DFT results

RuAu₂Br₆ in R-3, No. 148, at the lattice parameters of Ag₂RuBr₆ by DFT-PBEsol → density of states within about 0.2 eV of the Fermi energy 1.124 states/eV per atom, spin polarisation of the electronic states near the Fermi level -5.29 %, largest atomic spin magnetic moment 0.313 μB
Al₃CuRu₂ in Cmmm, No. 65, pressurized to 2.5 GPa by SOGGA → density of states within about 0.2 eV of the Fermi energy 0.312 states/eV per atom
MoSiSb in P4/nmm, No. 129 by SCAN → density of states within about 0.2 eV of the Fermi energy 0.601 states/eV per atom
Cu₇Ge in Fm-3m, No. 225 by DFT-HSE06 (remark: doubtful: the k-mesh, or the interpolation on it, may be too coarse) → density of states within about 0.2 eV of the Fermi energy 0.234 states/eV per atom
Ru₂ScGeP in I4mm, No. 107, at the lattice parameters of LaRu₂GeP by DFT (LDA) → density of states within about 0.2 eV of the Fermi energy 0.433 states/eV per atom
Al₄PtRh₃ in Pmmm, No. 47, pressurized to 3 GPa by DFT-r2SCAN → density of states within about 0.2 eV of the Fermi energy 0.255 states/eV per atom
hexagonal close-packed titanium, biaxially strained by +1.2% in the (10-10) plane by HISS → density of states within about 0.2 eV of the Fermi energy 0.532 states/eV per atom, ⟨vF⟩ 4.414 10⁵ m/s, energy difference ΔE with respect to the unstrained lattice 3.549 meV per atom, half-trace of the in-plane stress tensor (compression negative) 2.985 GPa
SrLaYAg in P4mm, on the lattice of CaLaYAg by DFT-HSE06 → density of states within about 0.2 eV of the Fermi energy 0.847 states/eV per atom